{"compound": "orthorhombic MnFeCoGa", "space_group": "No. 25", "system": "2 + 2 superlattice", "method": "PET-OMat-S (machine-learned potential)", "shear modulus (Hill average) [GPa]": 70.14, "Young's modulus (Hill average) [GPa]": 181.2, "Poisson's ratio (Hill average)": 0.292, "longitudinal speed of sound in a polycrystal [km/s]": 5.344, "transverse speed of sound in a polycrystal [km/s]": 2.897, "elastic Debye temperature [K]": 421.6}
{"compound": "LiSeAsS", "space_group": "Pm", "method": "PET-MAD-S 1.6 (machine-learned potential)", "shear modulus (Hill average) [GPa]": 19.21, "Young's modulus (Hill average) [GPa]": 47.13, "Poisson's ratio (Hill average)": 0.227, "longitudinal speed of sound in a polycrystal [km/s]": 3.766, "transverse speed of sound in a polycrystal [km/s]": 2.239, "elastic Debye temperature [K]": 268.0}
{"compound": "AgAuCu4", "space_group": "C2/m", "system": "2 + 2 superlattice", "method": "EAM (force field)", "shear modulus (Hill average) [GPa]": 22.43, "Young's modulus (Hill average) [GPa]": 63.17, "Poisson's ratio (Hill average)": 0.408, "longitudinal speed of sound in a polycrystal [km/s]": 3.603, "transverse speed of sound in a polycrystal [km/s]": 1.418, "elastic Debye temperature [K]": 199.1}
{"compound": "tetragonal CaRhSi", "space_group": "No. 129", "method": "PET-OMat-S (machine-learned potential)", "shear modulus (Hill average) [GPa]": 42.65, "Young's modulus (Hill average) [GPa]": 103.9, "elastic constant C11 [GPa]": 152.0, "elastic constant C12 [GPa]": 55.04, "elastic constant C13 [GPa]": 39.25, "elastic constant C33 [GPa]": 56.59}
{"compound": "tetragonal Ti₂Pt", "space_group": "No. 139", "method": "EAM (force field)", "shear modulus (Hill average) [GPa]": 29.05, "Young's modulus (Hill average) [GPa]": 81.80, "elastic constant C11 [GPa]": 154.7, "elastic constant C12 [GPa]": 139.2, "elastic constant C13 [GPa]": 149.0, "elastic constant C33 [GPa]": 158.1}
{"compound": "GeSeS", "space_group": "Pc", "system": "1 + 1 superlattice", "method": "MACE-MPA-0+D3(BJ) (machine-learned potential)", "shear modulus (Hill average) [GPa]": 9.21, "Young's modulus (Hill average) [GPa]": 23.51, "highest zone-centre vibration of the computed cell [cm⁻¹]": 380.4, "Poisson's ratio (Hill average)": 0.277}
{"compound": "tetragonal LaAg₂AlIn", "space_group": "No. 107", "system": "1 + 1 superlattice", "method": "PET-OMat-S (machine-learned potential)", "shear modulus (Hill average) [GPa]": 17.56, "Young's modulus (Hill average) [GPa]": 48.43, "highest zone-centre vibration of the computed cell [cm⁻¹]": 276.3, "Poisson's ratio (Hill average)": 0.379, "longitudinal speed of sound in a polycrystal [km/s]": 3.573, "transverse speed of sound in a polycrystal [km/s]": 1.578}
{"compound": "tetragonal CdPbZr₆", "space_group": "No. 123", "system": "1 + 1 superlattice", "method": "PET-MAD-S 1.6 (machine-learned potential)", "shear modulus (Hill average) [GPa]": 37.95, "Young's modulus (Hill average) [GPa]": 99.26, "Poisson's ratio (Hill average)": 0.308, "longitudinal speed of sound in a polycrystal [km/s]": 4.144, "transverse speed of sound in a polycrystal [km/s]": 2.184, "elastic Debye temperature [K]": 257.1}
{"compound": "HfNiCuAl", "space_group": "P-3m1", "method": "PET-OMat-S (machine-learned potential)", "shear modulus (Hill average) [GPa]": 66.40, "Young's modulus (Hill average) [GPa]": 171.8, "elastic constant C11 [GPa]": 231.6, "elastic constant C12 [GPa]": 97.99, "elastic constant C13 [GPa]": 88.00, "elastic constant C33 [GPa]": 238.5}
{"compound": "orthorhombic IrIn₂Sn₂", "space_group": "No. 41", "system": "1 + 1 superlattice", "method": "PET-MAD-S 1.6 (machine-learned potential)", "shear modulus (Hill average) [GPa]": 38.82, "Young's modulus (Hill average) [GPa]": 99.97, "highest zone-centre vibration of the computed cell [cm⁻¹]": 192.4, "Poisson's ratio (Hill average)": 0.287, "longitudinal speed of sound in a polycrystal [km/s]": 3.793, "transverse speed of sound in a polycrystal [km/s]": 2.071}
{"compound": "orthorhombic ordered Sn₀.₅Ge₀.₅O₂", "space_group": "No. 65", "system": "1 + 1 superlattice", "method": "rigid-ion Morse (force field)", "shear modulus (Hill average) [GPa]": 136.7, "Young's modulus (Hill average) [GPa]": 346.2, "Poisson's ratio (Hill average)": 0.267, "longitudinal speed of sound in a polycrystal [km/s]": 8.040, "transverse speed of sound in a polycrystal [km/s]": 4.535, "elastic Debye temperature [K]": 683.0}
{"compound": "PbFCl-type LaSeF", "method": "SevenNet-l3i5 (machine-learned potential)", "shear modulus (Hill average) [GPa]": 33.53, "Young's modulus (Hill average) [GPa]": 89.06, "elastic constant C11 [GPa]": 133.8, "elastic constant C12 [GPa]": 71.63, "elastic constant C13 [GPa]": 65.42, "elastic constant C33 [GPa]": 109.8}
{"compound": "monoclinic Pd₂Pt₂CoNi", "space_group": "No. 11", "system": "2 + 2 superlattice", "method": "PET-OMat-S (machine-learned potential)", "shear modulus (Hill average) [GPa]": 73.19, "Young's modulus (Hill average) [GPa]": 193.5, "Poisson's ratio (Hill average)": 0.322, "longitudinal speed of sound in a polycrystal [km/s]": 4.429, "transverse speed of sound in a polycrystal [km/s]": 2.270, "elastic Debye temperature [K]": 313.8}
{"compound": "zinc-blende CdSe", "space_group": "No. 216", "measured": "CdSe (F-43m): Young's modulus 53 GPa (film, on GaSb (211)B substrate, nanoindentation); CdSe (P63mc): shear modulus 15.3 GPa, Poisson's ratio 0.37", "method": "vdW-DF3-opt2", "shear modulus (Hill average) [GPa]": 13.99, "Young's modulus (Hill average) [GPa]": 38.31, "elastic constant C11 [GPa]": 59.01, "elastic constant C12 [GPa]": 43.36, "elastic constant C44 [GPa]": 20.64, "Poisson's ratio (Hill average)": 0.369}
{"compound": "rhombohedral Rh₂PtTi₂Al₂", "space_group": "No. 160", "system": "1 + 1 superlattice", "method": "PET-OMat-S (machine-learned potential)", "shear modulus (Hill average) [GPa]": 66.81, "Young's modulus (Hill average) [GPa]": 174.9, "highest zone-centre vibration of the computed cell [cm⁻¹]": 326.4, "Poisson's ratio (Hill average)": 0.309, "longitudinal speed of sound in a polycrystal [km/s]": 5.403, "transverse speed of sound in a polycrystal [km/s]": 2.841}
{"compound": "orthorhombic ordered ZnS₀.₅Te₀.₂₅Se₀.₂₅", "space_group": "No. 17", "system": "2 + 2 superlattice", "method": "Stillinger-Weber (force field)", "shear modulus (Hill average) [GPa]": 34.78, "Young's modulus (Hill average) [GPa]": 91.69, "Poisson's ratio (Hill average)": 0.318, "longitudinal speed of sound in a polycrystal [km/s]": 5.191, "transverse speed of sound in a polycrystal [km/s]": 2.680, "elastic Debye temperature [K]": 315.0}